Computed values

Calculations on the hafnium–oxygen complex (HfAl–ON) in w-aluminum nitride (charge +1, spin 1/2, about C1 symmetry, nucleus: N with 4 Al at 1.88 to 1.90 Å, 3.61 Å from the atom with the most spin) with DFT-HSE06 yield a nitrogen-14 hyperfine interaction tensor eigenvalue closest to zero of 23.1 MHz, a principal component of A(¹⁴N) with the second-largest magnitude of 23.2 MHz, a largest-magnitude principal value of the ¹⁴N hyperfine tensor of 29.4 MHz and a core polarisation term of the ¹⁴N isotropic HFCC of -1.51 MHz.